Computed values

Crystal; Space group; Functional; Result
SrTa₂O₆ (strontium metatantalate); #123; the learned potential PET-OMATPES (at r2SCAN's structures); "formation energy calculated with a machine-learned force field (MLFF) -3.327 eV atom⁻¹; E − E(mixture or other trial) by ML potential -8 meV atom⁻¹; pressure predicted by a machine-learning interatomic potential for the DFT-relaxed cell 1 GPa"
W2BeB2; Immm; the learned potential PET-MAD (at r2SCAN's structures); "formation energy calculated with a machine-learned force field (MLFF) -0.373 eV atom⁻¹; E − E(mixture or other trial) by ML potential 19 meV atom⁻¹; pressure predicted by a machine-learning interatomic potential for the DFT-relaxed cell -1.7 GPa"
Ca₃Cu₃Si₄; #63; the learned potential PET-MAD (at r2SCAN's structures); "formation energy calculated with a machine-learned force field (MLFF) -0.470 eV atom⁻¹; E − E(mixture or other trial) by ML potential 3 meV atom⁻¹; pressure predicted by a machine-learning interatomic potential for the DFT-relaxed cell 0.1 GPa"
CsMgCd; #121; the learned potential PET-MAD (at r2SCAN's structures); "formation energy calculated with a machine-learned force field (MLFF) 0.082 eV atom⁻¹; E − E(mixture or other trial) by ML potential 155 meV atom⁻¹; pressure predicted by a machine-learning interatomic potential for the DFT-relaxed cell -0.2 GPa"
Ba₂Cr₂N₅; #15; the learned potential PET-OMATPES (at r2SCAN's structures); "formation energy calculated with a machine-learned force field (MLFF) -1.054 eV atom⁻¹; E − E(mixture or other trial) by ML potential -48 meV atom⁻¹; pressure predicted by a machine-learning interatomic potential for the DFT-relaxed cell 0.4 GPa"
Fe₂IrSi; #216; the learned potential PET-OMATPES (at r2SCAN's structures); "formation energy calculated with a machine-learned force field (MLFF) -0.372 eV atom⁻¹; E − E(mixture or other trial) by ML potential -5 meV atom⁻¹; pressure predicted by a machine-learning interatomic potential for the DFT-relaxed cell 1.7 GPa"
ZrNiSb; #62; the learned potential PET-OMATPES (at r2SCAN's structures); "formation energy calculated with a machine-learned force field (MLFF) -0.696 eV atom⁻¹; MLIP-predicted E(compound) − E(mixture of competing compositions) 18 meV atom⁻¹; pressure predicted by a machine-learning interatomic potential for the DFT-relaxed cell 0.0 GPa"